DFT results

Calculations on the (001) facet of cubic WGe (P213) (t_film = 7.5 Å) with PBEsol yield a work function Φ of 4.3 eV.
Calculations on the (110) facet of tetragonal Fe2CoNi (P4/mmm) (t_film = 8.1 Å) with PBE yield a work function Φ of 4.6 eV.
With HSE06, we obtain for a (11-20) film of MoN (about 9 Å thick, with W for the outermost Mo) (remark: doubtful: this k-mesh is coarse for a metal) a work function Φ of 4.7 eV.
With PBE+D2, we obtain for a two-dimensional structure of rhombohedral CuHFCl (R3m) (2 layers thick) (remark: doubtful) a work function Φ of 9.3 eV.
With r2SCAN, we obtain for a (10-10) film of PtSn (about 7 Å thick, with In for the outermost Sn) (remark: doubtful) a work function Φ of 4.0 eV.
With r2SCAN, we obtain for the (010) facet of orthorhombic CoNiGe2 (Pmn21) (t_film = 16.0 Å) a work function Φ of 4.8 eV.
With PBE, we obtain for the (10-10) facet of 3R-CuRhO2 (t_film = 4.4 Å) a work function Φ of 5.5 eV.
Calculations on the (001) facet of orthorhombic VW2Si6 (Immm) (t_film = 4.8 Å) with r2SCAN yield a work function Φ of 5.0 eV.
With PBEsol, we obtain for a (10-10) film of NiTe2 (about 10 Å thick, with P for the outermost Te) a work function Φ of 5.0 eV.
Calculations on the (100) facet of monoclinic Pd2PtCo3O6 (C2/m) (t_film = 19.0 Å) with LDA yield a work function Φ of 5.7 eV.
Calculations on a film with its surfaces parallel to the (11-20) planes of NiCu (thickness ≈ 7 Å, indexed as {110} in the underlying cubic cell, Ru substituted for the outermost Cu) with r2SCAN yield a work function Φ of 4.4 eV.
With PBEsol, we obtain for the (11-20) facet of trigonal YAl2Si2 (P-3m1) (t_film = 8.4 Å) a work function Φ of 4.0 eV.
With r2SCAN, we obtain for the (010) facet of monoclinic Nb2Mo3 (C2/m) (t_film = 13.5 Å) a work function Φ of 4.5 eV.
Calculations on the (100) facet of low-temperature LaIr2Si2 (t_film = 4.1 Å) with r2SCAN yield a work function Φ of 4.1 eV.
Calculations on a film with its surfaces parallel to the (001) planes of Ag (thickness ≈ 10 Å, Fe substituted for the outermost Ag) with r2SCAN yield a work function Φ of 4.3 eV.
Calculations on the (11-20) facet of trigonal GeSi4C (P3m1) (t_film = 5.4 Å) with r2SCAN yield a work function Φ of 4.8 eV.